the aqueous cleavage of the Ge-Ge bond of GeH2(GeH3)-GeH3 (a cluster model of germanium) by HF, 6 further explicit waters, etchant at 1 mol/L, direct path with no adduct / ωB97M-V/SMD//B3LYP-D4 (remark: this method missed its lab check; ωB97M-V's barriers for Ge and SiGe are far above those from measured etch rates) / Gibbs free energy barrier at 25 °C (largest rise from the reactants or any preceding minimum) 154.5 kJ/mol / log10(k_Eyring/s⁻¹) per bond at 25 °C with 1 mol/L etchant -14.3 / log_10 of the second-order transition-state theory rate constant per bond in M⁻¹ s⁻¹ (25 °C, dilute limit) -14.3
an O vacancy with added H near the interface of Al2O3 on GaN(0001), 2.7 Å into the amorphous Al2O3 from interface 1, the Ga face, (0001), of GaN against Al2O3 / HSE (remark: one site in one model; the carrier is trapped on other atoms nearby; not checked against measurements) / binding energy Eb referenced to an isolated H atom, positive for a bound state, with the defect charge unchanged at +1 3.04 eV